{"compound": "AlGaN₂(0001̄)/V₃Rh interface", "method": "DFT (r2SCAN)", "interfacial energy [J m⁻²]": 0.85}
{"compound": "P42/nmc ZrO2(100) on C2/c Lu2SiO5(20-1)", "method": "r²SCAN+rVV10", "ideal work of separation [J m⁻²]": 1.61, "d_min (film–substrate) [angstrom]": 2.00, "interfacial dipole energy [eV]": -0.76}
{"compound": "Sb in place of Si at the interface of WSi2(110) on Si(111)", "system": "1.95×10¹⁴ per cm²", "method": "DFT (r2SCAN)", "remark": "a nearly equal site gives another shift; the Fermi level reaches a band edge; an idealized interface; this method failed its lab check", "ΦBn [eV]": 0.03, "barrier height for hole injection from the contact [eV]": 0.75}
{"compound": "GaSe(0001) [P6̄m2]/UO₂F₂(0001) [R3̄m]", "method": "r²SCAN+rVV10", "ideal work of separation [J m⁻²]": 0.17, "d_min (film–substrate) [angstrom]": 3.19, "interfacial dipole energy [eV]": -1.10}
{"compound": "SrVO3 on CdSe(0001)", "method": "DFT (r2SCAN)", "interfacial energy [J m⁻²]": 0.55}
{"compound": "c-BN(110)/C₄₉-TiSi₂ interface", "method": "r²SCAN with HSE06 band edges", "remark": "this method failed its lab check", "n-type Schottky barrier height [eV]": 2.83, "p-type Schottky barrier height [eV]": 2.95}
{"compound": "GaBO₃(101̄4) [R3̄c]/SrGeO₃(101̄) [C2/c]", "method": "r²SCAN+rVV10", "ideal work of separation [J m⁻²]": 0.81, "d_min (film–substrate) [angstrom]": 1.88, "interfacial dipole energy [eV]": 0.42}
{"compound": "MoSi₂(110) [I4/mmm]/SrBi₂Ta₂O₉(100) [Cmc2₁]", "method": "r²SCAN+rVV10", "remark": "this method failed a lab check: work of separation", "ideal work of separation [J m⁻²]": 1.73}
{"compound": "CaPdF₆(011̄2) [R3̄]/Bi₂MgO₆(101) [P4₂/mnm] heterostructure", "method": "r²SCAN+rVV10 with HSE06 band edges", "band offset VBM(CaPdF₆) − VBM(Bi₂MgO₆) [eV]": -2.05, "band offset CBM(CaPdF₆) − CBM(Bi₂MgO₆) [eV]": 1.32}
{"compound": "Co₂FeSi(110) [Fm3̄m]/SrTiO₃(110) [Pm3̄m]", "method": "r²SCAN+rVV10", "d_min (film–substrate) [angstrom]": 1.89, "interfacial dipole energy [eV]": 0.92}
{"compound": "F-43m CuBr(110) on I-42d CuInSe2(110)", "method": "r²SCAN+rVV10", "work of separation W_sep [J m⁻²]": 0.66, "closest approach of atoms across the junction [angstrom]": 2.32, "dipole at the interface [eV]": 0.00}
{"compound": "O-terminated diamond(110)/Ca₅Au₂ interface", "method": "r²SCAN with HSE06 band edges", "remark": "this method failed its lab check", "n-type Schottky barrier height [eV]": 1.58, "p-type Schottky barrier height [eV]": 3.72}
{"compound": "Sr₂ZnN₂(001) [I4/mmm]/WO₃(001) [P4/nmm] heterostructure", "method": "r²SCAN+rVV10 with HSE06 band edges", "band offset VBM(Sr₂ZnN₂) − VBM(WO₃) [eV]": 1.97, "band offset CBM(Sr₂ZnN₂) − CBM(WO₃) [eV]": 1.93}
{"compound": "Cmcm TiSi2(010) on P-4m2 AlGaAs2(001) [zincblende (100)]", "method": "r²SCAN+rVV10", "d_min (film–substrate) [angstrom]": 2.53, "interfacial dipole energy [eV]": -0.70}
{"compound": "PdCu on InAs(110)", "method": "DFT (r2SCAN)", "interfacial energy [J m⁻²]": 0.19}
{"compound": "Pt₂Ge₃(100) [Pnma]/CdZnTe₂(100) [P4̄m2] [zincblende (110)]", "method": "r²SCAN+rVV10", "remark": "this method failed a lab check: work of separation", "ideal work of separation [J m⁻²]": 1.29}
{"compound": "Ni₃Sn₄(001) [C2/m]/MnPt(001) [P4/mmm]", "method": "r²SCAN+rVV10", "d_min (film–substrate) [angstrom]": 2.61}
{"compound": "Pb(001) on SiC(110) (zinc blende structure)", "method": "r²SCAN+rVV10 with HSE06 band edges", "n-type Schottky barrier height [eV]": 0.56}
{"compound": "MgB₇(011) [Imma]/Nb₂O₅(100) [C2/c] heterostructure", "method": "r²SCAN+rVV10 with HSE06 band edges", "band offset VBM(MgB₇) − VBM(Nb₂O₅) [eV]": 2.52, "band offset CBM(MgB₇) − CBM(Nb₂O₅) [eV]": 0.57}
{"compound": "NiAl(001)/GaAs(001) heterojunction with Te replacing As at the interface", "system": "1.56×10¹⁴ per cm²", "method": "DFT (r2SCAN)", "remark": "a lone dopant may differ; an idealized interface; this method failed its lab check on Si and Ge", "ΦBn [eV]": 0.24, "barrier height for hole injection from the contact [eV]": 0.72}
{"compound": "bilayer with PbI₂ on top of BiITe", "method": "r²SCAN+rVV10 with HSE06 band edges", "remark": "this method failed a lab check: barrier for holes", "band offset VBM(BiITe) − VBM(PbI₂) [eV]": 1.008}
{"compound": "P42/ncm AuBr(001) on P-6m2 InSe(0001)", "method": "r²SCAN+rVV10 with HSE06 band edges", "band offset VBM(AuBr) − VBM(InSe) [eV]": -0.18, "band offset CBM(AuBr) − CBM(InSe) [eV]": 1.22}
{"compound": "Al replacing Si at the interface between C49-TiSi₂(010) and Si(001)", "system": "0.84×10¹⁴ per cm²", "method": "DFT (r2SCAN)", "remark": "a nearly equal site gives another shift; an idealized interface; this method failed its lab check", "ΔΦBn (doped − undoped) [eV]": 0.10}
{"compound": "largely disordered BePt/a-ZrO₂", "method": "r²SCAN with HSE06 band edges", "remark": "a learned potential made the glass; doubtful", "p-type Schottky barrier height [eV]": 3.595}